Calculated properties

At the RPBE//rev-vdW-DF2 level, CCCC* → 2 C2* on Al-terminated Al3Ta(110) shows a transition-state energy relative to the adsorbed reactant of 0.73 eV.